| formula | space group | system | theory | remark | isotropic ²⁹Si hyperfine coupling a [MHz] | axial ²⁹Si hyperfine coupling b (A∥ = a + 2b) [MHz] |
|---|---|---|---|---|---|---|
| 4H-silicon carbide | P6_3mc, No. 186 | complex of substitutional P on the C site and substitutional Ti on the Si site, 4H polytype, charge 0, spin 1/2, on the quasi-cubic site of C and the quasi-cubic site of Si, about Cs symmetry, nucleus: Si with 3 C at 1.86 to 1.87 Å and 1 P at 2.15 Å, 3.76 Å from the atom with the most spin, mean of 2 alike | hybrid DFT (HSE06) | not fully relaxed; the isotropic part lacks core polarization | -20.7 | -1.45 |
| diamond cubic Si | Fd-3m | As on Si's site next to Se on Si's site, charge 0, spin 1/2, about C3v symmetry, nucleus: Si with 4 Si at 2.36 Å, 3.68 Å from the atom with the most spin, mean of 6 alike | r2SCAN on HSE06 geometries | probably depends on the cell's size; the isotropic part lacks core polarization | -14.6 | -0.75 |